We ran r²SCAN on Sn$_2$CGe (space group No. 6) (external pressure of 6 GPa) (remark: doubtful) and found that its electronic density of states near the Fermi level (within about 0.2 eV) is 0.351 states/eV per atom.
We ran rSCAN on Sn$_2$Ag$_3$Li$_3$ (space group No. 160) (-1% uniaxial deformation along [1-100]) and found that its electronic density of states near the Fermi level (within about 0.2 eV) is 0.242 states/eV per atom.
When AlRu$_2$W (space group No. 225) is calculated with r2SCAN+rVV10, the electronic density of states near the Fermi level (within about 0.2 eV) is 1.005 states/eV per atom, the average electron speed at the Fermi level is 2.512 10⁵ m/s, the G$_H$ is 41.84 GPa, the E$_{Hill}$ is 119.6 GPa, the C$_{11}$ is 284.7 GPa and the C$_{12}$ is 281.6 GPa.
We ran GGA-PBE on Ni$_2$PdPtGe$_4$ (space group No. 6) ((001) in-plane biaxial strain of +2%, no out-of-plane cell relaxation) and found that its electronic density of states near the Fermi level (within about 0.2 eV) is 0.324 states/eV per atom, its E$_{strained}$ − E$_{unstrained}$ is 10.90 meV/atom and its average in-plane stress (σ$_{xx}$ + σ$_{yy}$)/2 (tensile > 0) is 5.313 GPa.